First-principles data

lithium iodide (LiI) in Fm3̄m, #225, spin-restricted; DFT (r2SCAN); formation enthalpy -1.4 eV atom⁻¹; vs experiment: LiI (cubic, Fm-3m): formation enthalpy = -270.3 kJ/mol (298 K)